First-principles data

At the PET-OMat-S (machine-learned potential) level, Ta2ZrWC3 (R3m) shows a lowest optical phonon at the zone centre (negative if imaginary) of 47.90 cm⁻¹.
At the DFT-PBEsol level, La2Mn2O3Te2 (I4/mmm) (-0.8% (100) biaxial strain) shows a volume of 18.8 Å³/atom.
At the PET-OMat-S (machine-learned potential) level, SrCaPt2Ge6 (Amm2) shows a formation energy of -0.60 eV/atom.
At the optB86b-vdW level, TaNiSi (P-62m) (lattice parameters set to ZrNiSi values) shows a density of states within about 0.2 eV of the Fermi level of 0.855 states/eV per atom.